We ran vdW-DF3-opt1 on Zr4Cr (space group R-3m) and found that its calculated Eg is 0.0 eV.
We ran WC on argutite (germanium oxide) (+4.5% shear deformation between [001] and [100]) and found that its calculated Eg is 1.4 eV. Measurements on unstrained GeO2 (rutile, P42/mnm) find an optical gap of 5.35 eV (direct-allowed transition).
When tetragonal hafnium nickel silicide HfNi2Si2 (space group I4/mmm) (+1% [001] uniaxial strain) is calculated with HSE06 hybrid DFT, the calculated Eg is 0.0 eV.
When monoclinic niobium manganese telluride NbMnTe4 (space group P2/m) is calculated with r2SCAN+rVV10, the calculated Eg is 0.0 eV.